DFT results

* monoclinic HfO2 [P21/c], Er on Hf's site: DD-RSH-CAM distance between Er and its nearest neighbor O in the +1 charge state 2.16 Å, displacement of Er from the lattice site in charge state +1 0.19 Å, distance between Er and its nearest neighbor O in the -1 charge state 2.17 Å, displacement of Er from the lattice site in charge state -1 0.04 Å
* a-SiO2 (4.1 OH/nm²), reaction [C7H17NO2Si]H* + Ru(EtCp)2 → [C7H17NO2Si]Ru(EtCp)* + EtCpH (Ru(EtCp)2 = bis(ethylcyclopentadienyl)ruthenium) at a full inhibitor layer of (3-aminopropyl)triethoxysilane (bound by APTES + H* → SiC7H18NO2* + C2H6O; 1.4 per nm²), 1.45 nm² cell: rev-vdW-DF2//r2SCAN+rVV10 (remark: not checked against measurements; one patch of a glass that a learned potential made; the separated products may be too high; the slab has a lower form) E(separated products) − E(separated reactants) 2.44 eV
* bare tungsten(110), dicarbonyl(methylcyclopentadienyl)(nitrosyl)molybdenum adsorbed, 1.13 nm² cell, gas at 10 Pa: transition-state theory on optB88-vdW//r2SCAN+rVV10 (remark: not checked against measurements; the adsorbed molecule has a nearly broken bond) log10 θ_eq of the intact molecule at 250 °C, neglecting reactions 0.0
* gaseous Zn(MeCp)2⁺, doublet, cation of: bis(methylcyclopentadienyl)zinc: ωB97X-D3(BJ) Zn partial atomic charge (Hirshfeld) 0.52 e, least positive Hirshfeld charge on one methylcyclopentadienyl ligand 0.00 e, most positive Hirshfeld charge on one methylcyclopentadienyl ligand 0.49 e, Hirshfeld spin density on Zn 0.01, lowest Hirshfeld spin population on one methylcyclopentadienyl ligand 0.03, highest Hirshfeld spin population on one methylcyclopentadienyl ligand 0.97
* wurtzite Zn0.67Mg0.33O with cerium substituted on 4.17% of cation sites and a compensating cation-vacancy concentration of 4.17% of cation sites, stress-free, one quasi-random Zn28Mg16Ce2O48 cell, single domain: DFT-HSE06 (remark: the same calculation in r2SCAN+rVV10 missed its lab check) d33 17.5 pm/V, d31 -6.9 pm/V, d15 -7.2 pm/V, d33,f (clamped film, along c) 9.46 pm/V
* monoclinic As2Se3 [P21/c], P on Se's site, on the 4e site with 2 As neighbours at a mean 2.41 Å: r2SCAN+rVV10 with HSE06 band edges (remark: this method missed its lab check) highest stable defect charge state 1 e, minimum stable charge state -1 e
* amorphous InGaZnO_x (In/Ga/Zn molar ratio 3/1/2), In atom (bonded to 6 O; 2.57 Å from the defect) at interstitial H (charge +1; as a hydroxyl; nearest metals Zn at 2.3 Å, Zn at 2.3 Å, Zn at 2.5 Å, In at 2.6 Å and In at 2.7 Å): DFT-r2SCAN (remark: such values missed their lab check, which had only other elements; a learned potential made the glass) ¹¹⁵In C_Q -160 MHz, quadrupolar asymmetry parameter η_Q 0.83
* single C-for-Al substitution 4.1 Å under the mixed Al–Co termination of CoAl(110), C relaxes off the site: r2SCAN+rVV10 on rescaled rev-vdW-DF2 geometries (remark: the same calculation in rev-vdW-DF2 missed its lab check on pure metals; the slab may have a lower magnetic state) substitution energy of C for Al (C referenced to gas-phase CH4 minus 2 H2, Al to solid Al) 5.51 eV
* a-Al2O3 (7.2 OH/nm²), reaction Ru(tmm)(CO)3 → Ru(tmm)(CO)2* + CO (Ru(tmm)(CO)3 = tricarbonyl(trimethylenemethane)ruthenium) at a full inhibitor layer of ethanol (bound by EtOH + OH* → C2H5O* + H2O; 5.4 per nm²), less one molecule per cell,, 1.11 nm² cell: HSE06-D3(BJ)//r2SCAN+rVV10 (remark: not checked against measurements; a product has no bond to the surface, and might desorb; one patch of a glass that a learned potential made; the slab has a lower form) reaction energy with the products still adsorbed, referenced to the separated reactants 1.82 eV, E(separated products) − E(separated reactants) 1.83 eV
* the aqueous equilibrium [Pb(H2O)6]²⁺ + H2PO4⁻ ⇌ [Pb(H2PO4)(H2O)4]⁺ + 2 H2O, ligand, in any protonation state: phosphate: r2SCAN-D4/SMD//B3LYP-D4 with no outer waters (remark: the same calculation in ωB97M-V/SMD missed its lab check; the method's mean absolute error on like measurements is 8.8 log units) decadic logarithm of the complexation constant at 25 °C 5.7
* gas-phase reaction MoO2Br2 + B(OH)(OSiH3)2 → MoO(OB(OSiH3)2)(OH)Br2, second reactant: a molecular model of boron's hydroxyl; surface modeled: silica: transition-state theory with Eckart tunneling on PBE0-D3(BJ)//ωB97X-D3(BJ) (remark: not checked against measurements; part of the path wasn't followed, so the barrier may be higher) log₁₀ of the rate coefficient in cm³ molecule⁻¹ s⁻¹ at 100 °C in the high-pressure limit -26.7, log₁₀ of the rate coefficient in cm³ molecule⁻¹ s⁻¹ at 200 °C in the high-pressure limit -24.6, log₁₀ of the rate coefficient in cm³ molecule⁻¹ s⁻¹ at 300 °C in the high-pressure limit -23.1, log₁₀ of the rate coefficient in cm³ molecule⁻¹ s⁻¹ at 400 °C in the high-pressure limit -22.1
* silicon–hydrogen bond cleavage by the OH⁻ ion in water for silicon modeled as a Si(SiH3)(OH)2-H cluster, 3 further explicit waters, etchant at 1 mol/L, an alternative to the lowest path found, associative path: DLPNO-CCSD(T)/CBS//B3LYP-D4 plus ωB97M-V/SMD solvation (remark: this method missed its lab check) Gibbs free energy barrier at 25 °C (largest rise from the reactants or any preceding minimum) 48.2 kJ mol⁻¹
* an O vacancy in amorphous In-Ga-Zn oxide (In:Ga:Zn = 1:1:2), mean over samples: HSE06 + transition-state theory with r2SCAN prefactors (remark: a learned potential made the glass; not checked against measurements) log10 D (cm²/s) at 100 °C, E_F at the CBM, with trapping in charge state 0 -19.1, log10 D (cm²/s) at 200 °C, E_F at the CBM, with trapping in charge state 0 -15.2, log10 D (cm²/s) at 300 °C, E_F at the CBM, with trapping in charge state 0 -12.8, log10 D (cm²/s) at 400 °C, E_F at the CBM, with trapping in charge state 0 -11.1
* amorphous InGaZnO_x (In/Ga/Zn molar ratio 4/1/1), In atom (neighbours O at 2.07, 2.12, 2.21, 2.21, 2.25 and 2.37 Å; nearest metal Ga at 3.08 Å; 3.73 Å from the defect) at an O vacancy holding one H (charge 0; as H on metal; the missing O was bonded to 2 In, 1 Ga and 1 Zn; nearest metals Zn at 2.0 Å, In at 2.3 Å, In at 2.3 Å, Ga at 2.3 Å and Ga at 3.3 Å): HSE06 on r2SCAN geometries (remark: not checked against measurements; a learned potential made the glass; it may ionize in a larger cell; this method's Ga and In couplings were 30 to 70% too small in two measured radicals; the isotropic part lacks core polarization; this form is never the stable one in HSE06) isotropic ¹¹⁵In HFCC 77.7 MHz, weakest principal hyperfine coupling to the indium-115 nucleus 77.0 MHz, principal hyperfine parameter A_ii of ¹¹⁵In (second largest in magnitude) 77.6 MHz, principal ¹¹⁵In hyperfine coupling constant of greatest magnitude 78.6 MHz
* pseudomorphic Zn film on Nb(100), 2 monolayers: r2SCAN+rVV10 WF 4.25 eV, shortest interfacial bond length to substrate Nb 2.83 Å, net atomic charge from Bader analysis, per first-layer atom -0.30 e, magnitude of the Hirshfeld spin moment per top-layer atom 0.00 Bohr magnetons
* aqueous [Zr(SO3)(OH)2(H2O)4], dodecahedral, singlet, ligand bound by 2 O; ligand, in any protonation state: sulfite: ωB97M-V/SMD//B3LYP-D4 with no outer waters IAO-derived charge on the zirconium atom 1.67 e, total IAO charge on coordinated SO3 -1.34 e, average intrinsic atomic orbital (IAO) charge per coordinated water molecule 0.17 e, average IAO charge per hydroxide ligand -0.50 e, IAO partial charge of the most positively charged hydrogen atom 0.433 e